DFT results

* rock-salt InAs: r²SCAN+rVV10 energy of formation -0.16 eV per atom [measured: InAs (F-43m): formation enthalpy = -57.8 kJ/mol]
* IrNiSi [Pnma]: OFR2 energy of formation -0.51 eV per atom